DFT results

Calculations on an adlayer of CH3C on the Si-terminated (10-12) surface of NbSi2 (slab area 1.53 × 10⁻¹⁴ cm² per cell) with RPBE//rev-vdW-DF2 (remark: not checked against measurements; the surface itself rearranges; lies above a mixture of thinner and denser layers in rev-vdW-DF2) yield a ΔE_f per adsorbate at 5.2 nm^-2 vs. CH4(g) and H2(g), mean of 2.53 eV and a ΔE_f per adsorbate at 9.1 nm^-2 vs. CH4(g) and H2(g), mean of 3.01 eV.
With DFT-r2SCAN, we obtain for an O atom (bonded to 1 In and 2 Ga; 3.00 Å from the defect) at an O vacancy holding one H (charge -1; as H on metal; the missing O was bonded to 2 Ga and 1 Zn; nearest metals Ga at 1.4 Å, Ga at 1.4 Å, Zn at 1.9 Å, Ga at 3.8 Å and In at 3.8 Å) in amorphous InGaZnO4 of low density (5.24 g/cm³) (remark: such values missed their lab check; a learned potential made the glass; metals trap two of the electrons, and in HSE06 such forms are almost never as stable as charge +1) a ¹⁷O quadrupolar coupling constant C_Q of 4.16 MHz and a quadrupole asymmetry parameter η of 0.38.
Calculations on Mg-Ta co-doped wurtzite AlN with 25% Mg and 12.5% Ta on the cation sites (fully relaxed, single Al30Mg12Ta6N48 SQS) with DFT-r2SCAN yield a κ_⊥ (static, perpendicular to c, fixed strain) of 8.89 and an ε_zz (static, z ∥ c) at constant strain of 11.18.
Calculations on a vacancy of S in free-standing monolayer WS2 (2H) under 2% biaxial compression with r²SCAN+rVV10 (remark: not checked against measurements) yield an E_form of the neutral defect relative to bulk α-S of 2.69 eV, an E^f(q = 0) at the W-rich limit of 1.44 eV and an E^f(q = 0) at the S-rich limit of 2.69 eV.
With LAK on r²SCAN geometries, we obtain for an O atom (bonded to 3 Ga; 2.83 Å from the defect) at interstitial H (charge -1; as H on metal; nearest metals Ga at 1.6 Å, Zn at 1.8 Å, Ga at 2.9 Å, Ga at 3.2 Å and Zn at 3.2 Å) in amorphous Ga-Zn mixed oxide with a molar Ga-to-Zn ratio of 2:1 (remark: such values missed their lab check; a learned potential made the glass; usually not the lowest form at this charge; includes a lasting rearrangement of the glass) a ¹⁷O quadrupolar coupling constant C_Q of 5.80 MHz.
With PBEsol + Boltzmann transport with a constant mean free path, we obtain for Pd3Pb2Se2 [R-3m, no. 166] (structure optimized with r2SCAN) (remark: the same calculation in r2SCAN missed its lab check; the mean Hall coefficient's sign depends on the scattering that is assumed) an initial slope dρ_H/dB of the ordinary Hall resistivity for B ∥ a at 295 K (negative if electron-like) of -3.17 ×10⁻¹⁰ m³/C, a 295 K low-field ordinary Hall coefficient (B along c, electrons negative, holes positive) of 8.45 ×10⁻¹⁰ m³/C and a 295 K ordinary Hall coeff. (low field, avg. over directions, − for electrons, + for holes) of 0.707 ×10⁻¹⁰ m³/C.
Calculations on a C atom (in C2H4O2; bonded to 3 H and C) of reacted acetic acid (inserted into a surface Si-Si bond) on Si(100)-(2×1), with one F on each dimer atom (coverage 0.85 per nm²) with HSE06 ΔSCF on r²SCAN+rVV10 geometries (remark: other products may be lower) yield a C 1s core-level binding energy (CLBE, from the surface's pre-adsorption vacuum level, aligned to one measured peak) of 291.06 eV.
With harmonic transition-state theory on r²SCAN+rVV10//rev-vdW-DF2, we obtain for the reaction cyclo[C(CH2CH3)(SiI)CHCHCHCH]* → cyclo[C(CH2CH3)(Si)CHCHCHCH]* + I* on Ru/Si-terminated CsCl-type RuSi(110) (remark: the same calculation in rev-vdW-DF2 missed its lab check on barriers; close to its periodic image, so may depend on the cell's size; DFT didn't follow the whole path) a log10 of the forward rate constant in s⁻¹ at 200 °C of 9.7, a log10 of the forward rate constant in s⁻¹ at 300 °C of 10.2, a log10 of the forward rate constant in s⁻¹ at 400 °C of 10.5 and a base-10 logarithm of the per-site reverse rate constant in s⁻¹ at 300 °C and unit coverages of 8.9.
With r²SCAN+rVV10, we obtain for Ga-Y co-doped wurtzite AlN with 8.33% Ga and 8.33% Y on the cation sites (cell and ions relaxed to zero stress, one Al40Ga4Y4N48 SQS cell, single ferroelectric domain) (remark: not checked against measurements) a piezoelectric constant e33 of 1.56 C/m², a piezoelectric constant e31 of -0.60 C/m², a piezoelectric constant e15 of -0.38 C/m² and an e31,eff of a substrate-clamped thin film of -1.14 C/m².
Calculations on the 180° DW on (11-20) in wurtzite-type Al0.833Yb0.167N (a-plane (armchair) inversion domain boundary, one random occupation of 240 lattice sites) with LDA on r²SCAN+rVV10 geometries (remark: not checked against measurements) yield a domain wall formation energy (DWE) of 264 mJ/m² and a mean barrier for sideways motion of the flat domain wall by one step of 238 mJ/m².
With detailed balance with unit sticking on r²SCAN+rVV10//rev-vdW-DF2, we obtain for adsorbed HCl on Rh(111) (remark: the same calculation in rev-vdW-DF2 missed its lab check on binding energies; the slab's lower magnetic state isn't used) a log10(k_des/s⁻¹) at 200 °C of 9.4, a log10(k_des/s⁻¹) at 300 °C of 10.0 and a log10(k_des/s⁻¹) at 400 °C of 10.5.
With rev-vdW-DF2//r²SCAN+rVV10, we obtain for the SiHCl3/Si0.5Ge0.5(100) adsorption system, clean p(2×2) substrate with buckled dimers (adsorbed without dissociation, 0.82/nm²) (remark: the same calculation in r2SCAN+rVV10 missed its lab check; one random arrangement of the alloy; at best metastable, as a reacted form is lower in r2SCAN+rVV10) an adsorption energy E_ads (negative = exothermic) of -0.40 eV.
With binary-encounter-Bethe (BEB) theory on Hartree-Fock orbitals with an ωB97M-V threshold, we obtain for gaseous HfFCl (name: chlorofluorohafnium) (remark: not checked against measurements; Hartree-Fock's electronic state may differ from DFT's) a k_iz (Maxwellian, T_e = 2 eV) of 5.9e-16 m³/s, a k_iz (Maxwellian, T_e = 3 eV) of 3.3e-15 m³/s, a k_iz (Maxwellian, T_e = 5 eV) of 1.6e-14 m³/s and a k_iz (Maxwellian, T_e = 10 eV) of 7e-14 m³/s.
With DFT-HSE06, we obtain for V_N near the Al2O3/Al0.25Ga0.75N(0001) interface (4.0 Å from interface 1 toward the Al0.25Ga0.75N bulk, Ga-polar Al0.25Ga0.75N(0001) in contact with Al2O3, site with 2 Al, 2 Ga nearest neighbours) (remark: one site in one model; this method missed its lab check) a +3/+1 CTL relative to the Al0.25Ga0.75N VBM of 0.61 eV, an E_C − E_t (+3/+1, Al0.25Ga0.75N) of 3.11 eV, a (+3/+1) charge transition level above the VBM of amorphous Al2O3 of 0.82 eV, a (+3/+1) charge transition level below the CBM of amorphous Al2O3 of 4.62 eV, a +1/0 CTL relative to the Al0.25Ga0.75N VBM of 3.32 eV and an E_C − E_t (+1/0, Al0.25Ga0.75N) of 0.40 eV.
Calculations on the aqueous half-reaction [Pt(OH)2(H2O)4]²⁺ + 2 e⁻ ⇌ [Pt(OH)2(H2O)2] + 2 H2O with r²SCAN-D4/SMD//B3LYP-D4 with no outer waters and a literature proton hydration energy (remark: the same calculation in ωB97M-V/SMD missed its lab check; the method's mean absolute error on like measurements is 0.26 V) yield an E°_red (vs. SHE) of 0.94 V.
Calculations on an O atom (bonded to 2 In and 1 Ga; 3.10 Å from the defect) at an O vacancy holding one H (charge +1; as H on metal; the missing O was bonded to 1 In and 2 Ga; nearest metals Ga at 1.7 Å, In at 2.2 Å, Ga at 2.4 Å, Ga at 2.7 Å and Ga at 3.5 Å) in amorphous In-Ga mixed oxide with a molar In-to-Ga ratio of 3:1 with LAK on r²SCAN geometries (remark: such values missed their lab check; a learned potential made the glass) yield a ¹⁷O quadrupolar coupling constant C_Q of -4.42 MHz.
With r²SCAN with HSE06 band edges, we obtain for a C-on-Ga substitution (C(Ga)) in GaAs (growth conditions chosen to minimise the dopant's formation energy, chemical potentials of 0 eV (C) and -0.9 eV (Ga) referenced to the elements) (remark: not checked against measurements) an energy of formation for net charge +1 with the electron chemical potential at the VBM of 3.37 eV, an energy of formation for net charge 0 with the electron chemical potential at the VBM of 4.28 eV, an energy of formation for net charge -1 with the electron chemical potential at the VBM of 5.51 eV and a ΔH_f (E_F = E_VBM + E_g/2) of 4.04 eV.
Calculations on gaseous MoCp2(NH2)2 (name: diamidobis(cyclopentadienyl)molybdenum) with ωB97X-D3(BJ) yield a θ(N–Mo–N) of 76 °.
With ωB97X-D3(BJ), we obtain for the transition state of the gas-phase reaction Si(CH3)3(N(CH3)2) + Si(OOH)(OSiH3)3 → Si(CH3)3(OOSi(OSiH3)3) + HN(CH3)2 (singlet path; second reactant: a molecular model of a hydroperoxide; surface modeled: silica) a Si···N separation in the bond undergoing cleavage of 1.90 Å, a Si–N Mayer BO (bond being broken) of 0.75, a H···O separation in the bond undergoing cleavage of 1.87 Å, a H–O Mayer BO (bond being broken) of 0.03, a forming Si–O bond length of 2.42 Å and a Mayer bond index for the forming Si-O bond of 0.22.
Calculations on 2H-MoS2 (space group P63/mmc) with As replacing 2.08% of the S atoms (7.7×10²⁰ cm⁻³) (layered bulk, periodic dopants (q = 0), undoped r2SCAN+rVV10 cell, w/o SOC) with TASK on r²SCAN+rVV10 geometries (remark: the same calculation in HSE06 missed its lab check; the band edge that is followed isn't the host's outermost in this method) yield a computed band-gap change ΔE_g for jellium hole doping of the pure host to the same carrier concentration of 0.007 eV.
Calculations on the conversion of the adsorbed aluminum complex Al(acac)(CH3) to Al(CH3)* and acac* on CoAl(110) terminated by a plane of aluminum and cobalt atoms (acac: acetylacetonate) with harmonic transition-state theory on RPBE//rev-vdW-DF2 (remark: the program warned about an electronic state; the saddle has no imaginary mode on a rigid slab; DFT didn't follow the whole path) yield a log10 of the forward rate constant in s⁻¹ at 200 °C of 4.4, a log10 of the forward rate constant in s⁻¹ at 300 °C of 6.1 and a log10 of the forward rate constant in s⁻¹ at 400 °C of 7.2.
With CCSD(T)//ωB97X-D3(BJ), we obtain for the gas-phase ion-pair formation e⁻ + GaMe2Br → GaMe2⁺ + Br⁻ + e⁻ (remark: not checked against measurements) a thermodynamic threshold (T = 0 K) of 6.83 eV.
With DFT-r2SCAN, we obtain for interstitial H in 2H-WSe2 [P63/mmc] (2H polytype, at the measured lattice, charge +1) (remark: such values missed their lab check, which had only other elements) a W 4f binding-energy shift from the defect-free crystal in the initial-state approximation (average of 3 atoms 1.9 Å from the defect center) of 0.70 eV, a Se 3d binding-energy shift from the defect-free crystal in the initial-state approximation (average of 6 atoms 2.6 Å from the defect center) of 0.50 eV, a W 4f binding-energy shift from the defect-free crystal in the initial-state approximation (average of 3 atoms 3.8 Å from the defect center) of 0.40 eV and a Se 3d binding-energy shift from the defect-free crystal in the initial-state approximation (average of 3 atoms 4.1 Å from the defect center) of 0.42 eV.
Calculations on interstitial P (P(i)) in ordered Hf0.5Zr0.5O2 [Cmmm, no. 65] (dopant-favourable growth limit, μ_P − μ_P(elemental) = 0 eV) with r²SCAN with HSE06 band edges (remark: a lower state may be missing; not checked against measurements) yield an energy of formation for net charge -5 with the electron chemical potential at the VBM of 25.50 eV and a ΔH_f (E_F = E_VBM + E_g/2) of 1.38 eV.